Task: estimate the r2SCAN+rVV10 result for orthorhombic InHfSbS5 (space group Pnma).
Answer: net magnetic moment μ 0.00 μ_B/atom

Q: What does r2SCAN meta-GGA give for the (111) face of tetragonal Li4Ca7LaNi4N8 (space group P-4)?
A: The E_surf is 1.01 J/m2.

Q: What does r2SCAN meta-GGA give for hexagonal niobium carbide Nb3C (space group P6322)?
A: The mass per unit volume is 7.81 g/cc, the cohesive energy (E_coh) is 7.05 eV/atom and the DOS(E_F) is 0.595 per eV per atom.

Q: What does r2SCAN+rVV10 give for the (211) face of cubic magnesium telluride MgTe (space group Pm-3n)?
A: The E_surf is 0.28 J/m2.

Q: What does r2SCAN meta-GGA give for trigonal Hf12C7N4 (space group P3m1)?
A: The volume is 12.7 Å³/atom.

Task: estimate the r2SCAN meta-GGA result for Pd5Ag2Si3 (space group P21/m).
Answer: net magnetic moment μ 0.00 μ_B/atom

Q: What does DFT (PBEsol) give for orthorhombic intermetallic TcCo2Pt (space group Cmcm)?
A: The volume is 12.3 Å³/atom.

Q: What does HSE06 hybrid DFT give for orthorhombic barium cobalt oxide BaCo2O3 (space group Fdd2)?
A: The HSE06-calculated average altermagnetic (AM) splitting of opposite-spin bands is 0.034 eV.